Calculated properties

magnesium mercury telluride MgHg₂Te₃ [Cc], Naᵢ defect / r2SCAN+rVV10 / binding energy of one added Na atom 0.48 eV / voltage for one added Na atom 0.48 V / volume that one added Na atom takes up 23.2 Å³ / change of the cell's net moment with one Na atom added 0.00 μB
barium strontium boride Ba₂SrB₁₈ [P4/mmm], Naᵢ defect / r2SCAN / binding energy of one added Na atom -2.49 eV / voltage for one added Na atom -2.49 V / volume that one added Na atom takes up 9.1 Å³ / change of the cell's net moment with one Na atom added 0.00 μB
zirconium nitride Zr₃N₄ [Pnma], Naᵢ defect / r2SCAN (remark: may include the filling of a band) / binding energy of one added Na atom -2.68 eV / voltage for one added Na atom -2.68 V
Gd3Al5O12 [Ia-3d], interstitial Na / r2SCAN (remark: with the framework broken) / binding energy of one added Na atom -4.47 eV
zinc nitride Zn₃N₂ [Ia-3], Naᵢ defect / r2SCAN (remark: may include the filling of a band, with the framework broken) / binding energy of one added Na atom -1.94 eV
Mg2As2O7·2H2O [P21/c], interstitial Na / r2SCAN (remark: may include the filling of a band) / binding energy of one added Na atom 0.47 eV / voltage for one added Na atom 0.47 V
monoclinic tridymite (SiO₂) [Cc], Naᵢ defect / r2SCAN (remark: may include the filling of a band) / binding energy of one added Na atom -1.40 eV / voltage for one added Na atom -1.40 V
zinc-blende Ge₀.₅Si₀.₅, Naᵢ defect / r2SCAN (remark: may include the filling of a band) / binding energy of one added Na atom -1.68 eV / voltage for one added Na atom -1.68 V